First-principles data

We ran DFT (PBEsol) on tetragonal AlIn2S4 [I-4, tetragonal] (lattice parameters set to In2AlSe4 values) and found that its calculated E_g is 0.00 eV.
We ran WC on tetragonal NbAg2LiSe4 [P-42m, tetragonal] and found that its calculated E_g is 1.16 eV.
When orthorhombic ordered In0.5Ga0.25Al0.25N [Amm2, orthorhombic] is calculated with hybrid DFT (HSE06), the calculated E_g is 1.80 eV.
When MnWCo3 [Cc] (on the lattice of TaWCo3) is calculated with GAM, the calculated E_g is 0.00 eV.
When triclinic C34H42N6NiS4 [P-1, triclinic] (at p = 2 GPa) is calculated with HSE06+D3(BJ), the calculated E_g is 1.21 eV.
When InAl2B2Sb4P [Imm2] (on the lattice of InAl2B2Sb4As) is calculated with DFT (r2SCAN), the calculated E_g is 0.62 eV.
We ran DFT (LDA) on cubic Al2Ni [Fm-3m, cubic] (lattice parameters set to NiSi2 values) and found that its calculated E_g is 0.00 eV.
We ran hybrid DFT (HSE06) on orthorhombic CrAsSe [Pca2_1, orthorhombic] (moments alternating up-down-up-down) and found that its calculated E_g is 1.79 eV.
We ran DFT (PBEsol) on tetragonal Ag2RhSrF8 [I-4m2, tetragonal] (at p = 2 GPa) and found that its calculated E_g is 0.00 eV.
We ran hybrid DFT (HSE06) on rhombohedral Gd3CdO [R-3m, rhombohedral] (-2% uniaxial strain parallel to [0001]) and found that its calculated E_g is 0.00 eV.
We ran rev-vdW-DF2 on monoclinic TaAgI6 [C2/m, monoclinic] (remark: doubtful: the gap is so narrow that the bands may be crossed or inverted) and found that its calculated E_g is 0.05 eV.
We ran hybrid DFT (HSE06) on La3AsS [P21/m] and found that its calculated E_g is 0.00 eV.